We ran r2SCAN+rVV10 on a free-standing (010)-oriented film of polar orthorhombic HfO2 (Pmn21, 4 cation layers thick) (indexing cell: 3.4 × 5.1 × 3.8 Å, adsorbates: none) (remark: not checked against measurements) and found that its cation-plane spacing d(1–2), numbered from the outermost plane, mean of top and bottom is 2.463 Å and its cation-plane spacing d(2–3), numbered from the outermost plane, mean of top and bottom is 2.713 Å.